Computed values

Within r2SCAN, Cd3SrO4 (space group #221) is found to have a ΔE_mix vs. Fm-3m CdO and Fm-3m SrO of 38.61 meV per atom.
Sr3CdO4 (space group Pm-3m) was studied in PET-OMAD-S (machine-learned potential) (remark: doubtful: the cell and its end members may not have kept one structure), where its ΔE_mix vs. Fm-3m CdO and Fm-3m SrO equals 21.96 meV per atom.